Simulation summary

- Ga6Se3TeS2, nanosheet: DFT-r2SCAN (remark: doubtful: the cell and its end members may not have kept one structure) energy of mixing from Ga2SeS and Ga2SeTe as such sheets -10.10 meV/atom
- ZnCdMg2O4 [Cm]: DFT-r2SCAN calculated widest gap near the Fermi level 1.683 eV, calculated gap between filled and empty levels 1.683 eV
- FeB-type HfSi (100) surface, 13.7 Å film: DFT-PBE density of states within about 0.2 eV of the Fermi level 0.471 states/eV per atom
- ScGe2NbO8 [I-4m2]: DFT-PBEsol mean electron effective mass 1.57 m_e